1. trigonal Al2Ga3TlSb6 in P3m1: GGA-PBEsol shear modulus (VRH average) 26.29 GPa, Young's modulus E in the Hill approximation 66.86 GPa, c11 87.26 GPa, c12 32.88 GPa, c13 23.83 GPa, c33 103.7 GPa